Relaxed structures from a DFT study of Si on As's site at the Ga core of the Lomer edge dislocation in GaAs (F-43m)

They can include metastable forms and reference structures, such as a clean host or a free molecule. Learned potentials proposed many of the starting structures, and made any amorphous part.

The defect in the dipole's cell (As279Ga280Si, charge -1), relaxed in r2SCAN:
560
Lattice="19.9079 -20.1493 -2.0116 19.9108 20.1493 1.9971 0 0 16.0337" pbc="T T T"
Ga 19.949 -18.002 -0.01
As 22.04 -16.567 -0.009
As 18.071 -16.512 -0.008
Ga 24.428 -12.286 -0.012
Ga 20.438 -12.249 -0.009
Ga 16.543 -12.14 -0.007
Ga 12.628 -11.975 -0.006
As 26.511 -10.888 -0.012
As 18.53 -10.753 -0.007
As 22.451 -10.81 -0.01
As 10.614 -10.67 -0.005
As 14.637 -10.677 -0.007
Ga 8.631 -6.663 -0.004
Ga 12.596 -6.671 -0.006
Ga 16.494 -6.56 -0.007
Ga 20.363 -6.472 -0.009
Ga 24.375 -6.469 -0.011
Ga 28.468 -6.38 -0.012
Ga 32.584 -6.378 -0.013
As 10.617 -5.357 -0.005
As 6.728 -5.211 -0.004
As 14.502 -5.22 -0.006
As 18.351 -5.033 -0.008
As 22.316 -5.026 -0.01
As 26.355 -4.975 -0.011
As 34.695 -4.973 -0.013
As 30.525 -4.854 -0.012
Ga 11.822 -1.257 -0.005
Ga 9.397 -1.188 -0.005
Ga 5.653 -0.752 -0.002
Ga 15.66 -0.811 -0.008
Ga 1.551 -0.732 -0.001
Ga 19.685 -0.739 -0.008
Ga 23.723 -0.697 -0.01
Ga 37.325 -0.694 -0.015
Ga 27.815 -0.62 -0.011
Ga 33.233 -0.619 -0.013
Ga 8.149 1.852 1.939
As 19.554 -19.404 1.995
Ga 18.29 -15.095 1.995
Ga 22.255 -15.142 1.993
As 20.326 -13.672 1.996
As 24.341 -13.732 1.997
As 16.474 -13.518 1.997
Ga 18.527 -9.358 1.996
Ga 22.451 -9.365 1.994
Ga 26.499 -9.398 1.992
Ga 10.613 -9.325 1.999
Ga 14.625 -9.33 1.997
As 8.605 -8.01 1.999
As 12.624 -8.014 1.998
As 16.576 -7.93 1.997
As 20.467 -7.896 1.995
As 24.463 -7.929 1.993
As 28.511 -7.876 1.992
Ga 10.618 -4.03 2.004
Ga 14.386 -3.863 2.003
Ga 6.843 -3.841 1.999
Ga 18.153 -3.618 1.995
Ga 22.126 -3.594 1.994
Ga 26.218 -3.519 1.993
Ga 34.834 -3.517 1.991
Ga 30.527 -3.36 1.992
As 8.803 -2.514 1.986
As 12.444 -2.514 2.006
As 5.118 -2.194 1.977
As 16.106 -2.208 1.995
As 20.046 -2.145 1.996
As 24.056 -2.116 1.994
As 36.993 -2.116 1.989
As 28.221 -2.022 1.993
As 32.828 -2.022 1.991
Ga 13.027 1.923 1.993
Ga 4.052 2.096 1.991
Ga 17.173 2.102 1.995
Ga 21.188 2.148 1.995
Ga 25.126 2.207 1.995
Ga 35.922 2.208 1.989
Ga 28.79 2.683 1.993
Ga 32.257 2.682 1.991
As 10.619 3.104 2.004
As 6.235 3.463 2.011
As 14.989 3.465 1.996
As 19.095 3.584 1.996
As 23.066 3.638 1.995
As 26.767 3.934 1.993
As 34.279 3.934 1.991
As 30.524 4.279 1.992
Ga 8.6 7.706 1.996
Ga 12.638 7.718 1.998
Ga 16.712 7.867 1.997
Ga 20.703 7.903 1.996
Ga 24.596 8.012 1.994
Ga 28.51 8.175 1.993
As 10.616 9.24 1.999
As 14.633 9.269 1.998
As 18.69 9.339 1.997
As 22.61 9.399 1.995
As 26.503 9.475 1.994
Ga 24.648 13.597 1.994
Ga 16.77 13.685 1.998
Ga 20.782 13.683 1.996
As 18.827 15.127 1.997
As 22.789 15.122 1.995
Ga 19.95 -18.003 3.999
As 22.042 -16.565 3.999
As 18.072 -16.512 4
Ga 24.426 -12.281 3.999
Ga 20.437 -12.248 4
Ga 16.543 -12.14 4.001
Ga 12.628 -11.975 4.002
As 26.51 -10.886 3.997
As 18.529 -10.752 4.001
As 22.449 -10.808 4
As 10.613 -10.67 4.003
As 14.637 -10.677 4.002
Ga 8.63 -6.668 4.004
Ga 12.599 -6.675 4.005
Ga 16.496 -6.563 4.004
Ga 20.363 -6.471 3.999
Ga 24.375 -6.469 3.997
Ga 28.467 -6.379 3.996
Ga 32.584 -6.378 3.996
As 10.618 -5.365 4.007
As 6.726 -5.215 3.999
As 14.504 -5.225 4.006
As 18.351 -5.033 3.999
As 22.316 -5.026 3.999
As 26.355 -4.975 3.997
As 34.694 -4.974 3.995
As 30.525 -4.854 3.996
Ga 9.38 -1.236 3.992
Ga 11.818 -1.231 4.001
Ga 5.556 -0.828 3.996
Ga 15.665 -0.816 3.999
Ga 1.546 -0.739 4.004
Ga 19.685 -0.739 4
Ga 23.724 -0.697 3.998
Ga 37.326 -0.696 3.993
Ga 27.816 -0.62 3.997
Ga 33.233 -0.619 3.995
As 7.737 0.537 4.002
As 13.473 0.535 3.996
As 3.677 0.694 4.003
As 17.549 0.696 3.999
As 21.582 0.746 3.999
As 25.62 0.818 3.999
As 35.429 0.819 3.993
As 29.28 1.344 3.997
As 31.768 1.344 3.995
Ga 10.626 4.627 3.993
Ga 6.393 4.907 4
Ga 14.83 4.91 3.999
Ga 18.883 5.009 4
Ga 22.85 5.055 3.999
Ga 26.678 5.308 3.997
Ga 34.37 5.308 3.995
Ga 30.524 5.58 3.996
As 8.581 6.207 4.003
As 12.655 6.219 4.005
As 16.795 6.413 4.001
As 20.813 6.478 4
As 24.664 6.633 3.998
As 28.515 6.839 3.997
As 32.534 6.839 3.995
Ga 10.617 10.744 4.002
Ga 14.646 10.758 4.002
Ga 18.691 10.786 4.001
Ga 22.614 10.795 3.999
Ga 26.515 10.823 3.998
As 16.68 12.224 4.002
As 24.564 12.223 3.997
As 12.63 12.274 4.003
As 20.672 12.255 3.999
Ga 22.998 16.538 4.001
Ga 19.02 16.561 4.001
As 21.097 18.004 3.998
As 19.554 -19.404 6.005
Ga 18.291 -15.096 6.004
Ga 22.256 -15.143 6.003
As 20.327 -13.672 6.003
As 24.344 -13.735 6.002
As 16.475 -13.519 6.005
Ga 18.528 -9.359 6.006
Ga 22.449 -9.362 6.003
Ga 26.499 -9.396 6.002
Ga 10.613 -9.327 6.008
Ga 14.626 -9.332 6.007
As 8.604 -8.013 6.008
As 12.624 -8.017 6.009
As 16.577 -7.932 6.008
As 20.466 -7.894 6.004
As 24.462 -7.928 6.002
As 28.51 -7.876 6.001
Ga 10.613 -4.027 6.006
Ga 6.843 -3.86 6.007
Ga 14.38 -3.858 6.007
Ga 18.153 -3.62 6.004
Ga 22.126 -3.594 6.003
Ga 26.218 -3.519 6.001
Ga 34.833 -3.518 5.999
Ga 30.526 -3.361 6
As 8.79 -2.511 6.004
As 12.435 -2.507 6.005
As 5.117 -2.213 6.008
As 16.105 -2.208 6.004
As 20.044 -2.145 6.004
As 24.055 -2.116 6.003
As 36.992 -2.116 5.998
As 28.221 -2.022 6.001
As 32.828 -2.022 5.999
Ga 8.169 1.896 6.005
Ga 13.04 1.911 6.003
Ga 4.052 2.094 6.007
Ga 17.174 2.1 6.003
Ga 21.188 2.148 6.003
Ga 25.126 2.207 6.003
Ga 35.923 2.208 5.997
Ga 28.79 2.683 6.001
Ga 32.258 2.682 6
As 10.614 3.106 6.005
As 6.235 3.468 6.008
As 14.989 3.467 6.005
As 19.095 3.585 6.004
As 23.066 3.638 6.004
As 26.768 3.934 6.001
As 34.28 3.934 5.999
As 30.524 4.279 6
Ga 8.599 7.71 6.005
Ga 12.637 7.719 6.007
Ga 16.711 7.867 6.005
Ga 20.703 7.902 6.004
Ga 24.596 8.011 6.002
Ga 28.509 8.174 6.001
As 10.616 9.242 6.008
As 14.632 9.269 6.007
As 18.689 9.339 6.005
As 22.61 9.399 6.002
As 26.502 9.474 6.001
Ga 24.646 13.593 6.002
Ga 16.769 13.685 6.006
Ga 20.778 13.679 6.004
As 18.826 15.126 6.004
As 22.786 15.117 6.001
Ga 19.95 -18.003 8.01
As 22.042 -16.565 8.008
As 18.072 -16.512 8.008
Ga 24.426 -12.282 8.006
Ga 20.438 -12.25 8.008
Ga 16.544 -12.142 8.01
Ga 12.628 -11.976 8.011
As 26.51 -10.886 8.006
As 18.53 -10.754 8.009
As 22.449 -10.808 8.005
As 10.613 -10.671 8.012
As 14.638 -10.68 8.01
Ga 8.631 -6.671 8.013
Ga 12.595 -6.671 8.011
Ga 16.493 -6.56 8.01
Ga 20.362 -6.471 8.008
Ga 24.375 -6.468 8.006
Ga 28.467 -6.379 8.005
Ga 32.583 -6.378 8.004
As 10.614 -5.359 8.011
As 6.726 -5.221 8.012
As 14.5 -5.22 8.011
As 18.351 -5.032 8.009
As 22.315 -5.026 8.007
As 26.355 -4.975 8.006
As 34.694 -4.974 8.004
As 30.524 -4.854 8.005
Ga 9.39 -1.24 8.012
Ga 11.826 -1.237 8.012
Ga 5.549 -0.826 8.014
Ga 15.669 -0.818 8.009
Ga 1.543 -0.742 8.015
Ga 19.685 -0.74 8.008
Ga 23.724 -0.697 8.007
Ga 37.325 -0.696 8.002
Ga 27.816 -0.62 8.006
Ga 33.233 -0.619 8.004
As 7.742 0.528 8.014
As 13.476 0.532 8.01
As 3.675 0.695 8.015
As 17.55 0.697 8.008
As 21.582 0.746 8.008
As 25.62 0.818 8.007
As 35.429 0.819 8.002
As 29.28 1.344 8.005
As 31.768 1.345 8.004
Ga 10.617 4.625 8.012
Ga 6.398 4.905 8.014
Ga 14.829 4.909 8.01
Ga 18.882 5.009 8.009
Ga 22.849 5.055 8.008
Ga 26.678 5.308 8.006
Ga 34.371 5.307 8.003
Ga 30.524 5.579 8.004
As 8.58 6.21 8.012
As 12.651 6.215 8.011
As 16.794 6.413 8.01
As 20.812 6.478 8.008
As 24.663 6.633 8.006
As 28.514 6.839 8.005
As 32.534 6.839 8.004
Ga 10.617 10.745 8.012
Ga 14.646 10.759 8.011
Ga 18.69 10.785 8.01
Ga 22.612 10.793 8.007
Ga 26.514 10.82 8.007
As 16.68 12.224 8.01
As 24.563 12.22 8.006
As 12.63 12.274 8.011
As 20.671 12.253 8.008
Ga 22.984 16.526 8.008
Ga 19.016 16.558 8.009
As 21.094 18.004 8.007
As 19.554 -19.404 10.014
Ga 18.29 -15.095 10.013
Ga 22.256 -15.142 10.014
As 20.326 -13.672 10.012
As 24.341 -13.732 10.008
As 16.475 -13.519 10.014
Ga 18.528 -9.359 10.013
Ga 22.451 -9.365 10.011
Ga 26.499 -9.398 10.011
Ga 10.613 -9.327 10.016
Ga 14.626 -9.333 10.013
As 8.604 -8.013 10.017
As 12.625 -8.018 10.013
As 16.577 -7.932 10.012
As 20.468 -7.896 10.012
As 24.463 -7.929 10.011
As 28.51 -7.877 10.01
Ga 10.613 -4.027 10.017
Ga 6.843 -3.86 10.018
Ga 14.38 -3.858 10.016
Ga 18.153 -3.62 10.013
Ga 22.125 -3.594 10.012
Ga 26.218 -3.519 10.01
Ga 34.833 -3.518 10.008
Ga 30.526 -3.361 10.009
As 8.79 -2.511 10.019
As 12.435 -2.507 10.018
As 5.117 -2.213 10.021
As 16.105 -2.208 10.015
As 20.044 -2.145 10.013
As 24.055 -2.116 10.011
As 36.993 -2.115 10.007
As 28.221 -2.022 10.01
As 32.828 -2.022 10.008
Ga 8.169 1.896 10.022
Ga 13.04 1.911 10.017
Ga 4.052 2.094 10.024
Ga 17.174 2.1 10.013
Ga 21.188 2.148 10.012
Ga 25.126 2.207 10.012
Ga 35.923 2.208 10.006
Ga 28.79 2.683 10.01
Ga 32.258 2.683 10.008
As 10.614 3.106 10.019
As 6.235 3.468 10.019
As 14.989 3.467 10.015
As 19.095 3.585 10.013
As 23.066 3.638 10.012
As 26.768 3.934 10.01
As 34.28 3.934 10.008
As 30.524 4.279 10.009
Ga 8.599 7.71 10.02
Ga 12.637 7.719 10.015
Ga 16.711 7.867 10.014
Ga 20.702 7.902 10.013
Ga 24.595 8.01 10.011
Ga 28.509 8.173 10.01
As 10.616 9.242 10.016
As 14.632 9.269 10.014
As 18.689 9.338 10.014
As 22.609 9.398 10.011
As 26.502 9.473 10.011
Ga 24.644 13.589 10.011
Ga 16.768 13.684 10.015
Ga 20.776 13.676 10.013
As 18.825 15.126 10.014
As 22.785 15.113 10.012
Ga 19.949 -18.003 12.019
As 22.04 -16.567 12.016
As 18.071 -16.512 12.017
Ga 24.428 -12.286 12.016
Ga 20.438 -12.249 12.017
Ga 16.543 -12.14 12.018
Ga 12.629 -11.975 12.019
As 26.511 -10.888 12.015
As 18.53 -10.753 12.018
As 22.451 -10.81 12.015
As 10.614 -10.67 12.021
As 14.637 -10.677 12.018
Ga 8.63 -6.668 12.021
Ga 12.599 -6.676 12.016
Ga 16.497 -6.563 12.016
Ga 20.363 -6.472 12.016
Ga 24.375 -6.469 12.015
Ga 28.467 -6.38 12.014
Ga 32.584 -6.378 12.013
As 10.618 -5.365 12.016
As 6.726 -5.216 12.026
As 14.505 -5.225 12.016
As 18.352 -5.033 12.017
As 22.316 -5.026 12.016
As 26.355 -4.975 12.014
As 34.694 -4.974 12.012
As 30.525 -4.854 12.013
Ga 9.38 -1.236 12.031
Ga 11.818 -1.231 12.022
Ga 5.556 -0.828 12.033
Ga 15.665 -0.816 12.02
Ga 1.546 -0.739 12.026
Ga 19.685 -0.739 12.017
Ga 23.723 -0.697 12.015
Ga 37.326 -0.696 12.011
Ga 27.816 -0.62 12.014
Ga 33.234 -0.619 12.012
As 7.737 0.537 12.025
As 13.473 0.535 12.024
As 3.678 0.694 12.028
As 17.549 0.697 12.018
As 21.582 0.746 12.016
As 25.62 0.818 12.016
As 35.429 0.819 12.01
As 29.28 1.344 12.014
As 31.768 1.344 12.013
Ga 10.627 4.627 12.03
Ga 6.393 4.907 12.028
Ga 14.83 4.91 12.021
Ga 18.883 5.01 12.018
Ga 22.849 5.055 12.017
Ga 26.678 5.308 12.014
Ga 34.37 5.307 12.012
Ga 30.524 5.579 12.013
As 8.581 6.207 12.022
As 12.655 6.219 12.017
As 16.795 6.413 12.018
As 20.813 6.478 12.017
As 24.664 6.633 12.015
As 28.514 6.839 12.014
As 32.534 6.839 12.012
Ga 10.617 10.743 12.021
Ga 14.645 10.758 12.019
Ga 18.69 10.785 12.018
Ga 22.612 10.793 12.016
Ga 26.514 10.82 12.015
As 16.68 12.224 12.019
As 24.563 12.22 12.016
As 12.63 12.274 12.02
As 20.671 12.253 12.018
Ga 22.984 16.526 12.017
Ga 19.017 16.558 12.018
As 21.095 18.004 12.018
As 19.552 -19.406 14.021
Ga 18.29 -15.095 14.021
Ga 22.256 -15.143 14.02
As 20.327 -13.672 14.02
As 24.346 -13.739 14.019
As 16.475 -13.518 14.023
Ga 18.527 -9.358 14.022
Ga 22.451 -9.365 14.019
Ga 26.498 -9.398 14.018
Ga 10.613 -9.326 14.024
Ga 14.625 -9.331 14.022
As 8.605 -8.01 14.027
As 12.624 -8.014 14.023
As 16.576 -7.931 14.023
As 20.468 -7.896 14.021
As 24.462 -7.929 14.019
As 28.511 -7.877 14.018
Ga 10.618 -4.03 14.018
Ga 14.386 -3.863 14.019
Ga 6.843 -3.841 14.026
Ga 18.153 -3.618 14.021
Ga 22.126 -3.594 14.02
Ga 26.218 -3.519 14.018
Ga 34.834 -3.517 14.016
Ga 30.527 -3.36 14.017
As 8.803 -2.514 14.037
As 12.444 -2.515 14.018
As 16.106 -2.208 14.024
As 20.046 -2.145 14.021
As 24.056 -2.116 14.02
As 36.993 -2.116 14.015
As 28.221 -2.022 14.018
As 32.828 -2.022 14.016
Ga 13.027 1.923 14.027
Ga 4.053 2.096 14.04
Ga 17.174 2.102 14.022
Ga 21.188 2.148 14.021
Ga 25.126 2.207 14.02
Ga 35.922 2.208 14.015
Ga 28.79 2.683 14.018
Ga 32.257 2.682 14.017
As 10.619 3.105 14.019
As 6.236 3.463 14.017
As 14.989 3.465 14.024
As 19.095 3.585 14.022
As 23.066 3.638 14.021
As 26.767 3.934 14.019
As 34.279 3.933 14.016
As 30.523 4.279 14.018
Ga 8.6 7.706 14.029
Ga 12.638 7.718 14.024
Ga 16.712 7.867 14.023
Ga 20.703 7.903 14.021
Ga 24.596 8.011 14.02
Ga 28.509 8.174 14.018
As 10.616 9.24 14.025
As 14.633 9.269 14.023
As 18.689 9.339 14.023
As 22.61 9.399 14.02
As 26.503 9.474 14.02
Ga 24.646 13.593 14.019
Ga 16.769 13.684 14.023
Ga 20.778 13.679 14.022
As 18.825 15.126 14.023
As 22.786 15.116 14.023
As 5.118 -2.194 14.052
Ga 8.15 1.852 14.088
Si 7.789 0.509 16.03
As 13.467 0.528 16.027
As 3.682 0.676 16.032
As 17.549 0.695 16.025
As 21.582 0.746 16.024
As 25.62 0.818 16.024
As 35.427 0.819 16.019
As 29.279 1.345 16.022
As 31.767 1.344 16.021
Ga 10.631 4.617 16.029
Ga 6.394 4.889 16.031
Ga 14.832 4.91 16.027
Ga 18.884 5.01 16.026
Ga 22.85 5.056 16.025
Ga 26.678 5.308 16.023
Ga 34.37 5.307 16.02
Ga 30.524 5.58 16.021
As 8.582 6.199 16.029
As 12.656 6.217 16.028
As 16.796 6.414 16.027
As 20.813 6.478 16.025
As 24.664 6.633 16.024
As 28.515 6.839 16.023
As 32.534 6.839 16.021
Ga 10.618 10.743 16.029
Ga 14.646 10.758 16.028
Ga 18.691 10.786 16.027
Ga 22.614 10.795 16.024
Ga 26.515 10.823 16.024
As 16.68 12.224 16.028
As 24.564 12.223 16.024
As 12.631 12.274 16.028
As 20.672 12.255 16.026
Ga 22.998 16.538 16.024
Ga 19.02 16.561 16.026
As 21.097 18.004 16.027
